Crystal  System  Theory  Remark  Result
bare β-Si3N4(0001)  surface Si atom (bonded to 3 N, and to F of the adsorbate; 0.2 Å below the adsorbate-free surface's top heavy atom; Si-N 1.68 to 1.75 Å, Si-adsorbate F 1.57 Å; one of 3 alike) beside reacted SF6 (split into F2S (on N) and 4 × F (on Si)), coverage 0.67 per nm²  HSE06 ΔSCF on r2SCAN+rVV10 geometries  its lab check passed, but had no case like this; the surface is metastable, as it has a lower form; other products may be lower  Si 2p3/2 binding energy (referenced to the vacuum level of the adsorbate-free surface, calibrated to one measured line) 107.38 eV; XPS chemical shift of Si 2p3/2 from the substrate component 0.57 eV
Si(100)-(2×1) slab with one OH at the same end of every dimer in a row and one H at the opposite end  surface Si atom (bonded to H and 2 Si, and to O of the adsorbate; 1.5 Å below the adsorbate-free surface's top heavy atom) beside reacted SO2 (inserted into a surface Si-Si bond), areal coverage of 0.85 per square nanometer  r2SCAN ΔSCF on r2SCAN+rVV10 geometries  its lab check passed, but had no case like this; the surface is metastable, as it has a lower form; other products may be lower  Si 2p3/2 binding energy (referenced to the vacuum level of the adsorbate-free surface, calibrated to one measured line) 104.72 eV; XPS chemical shift of Si 2p3/2 from the substrate component 1.15 eV; Si 2p3/2 initial-state shift vs. the substrate line 0.58 eV; core-hole screening contribution to the Si 2p3/2 BE shift relative to the substrate signal 0.57 eV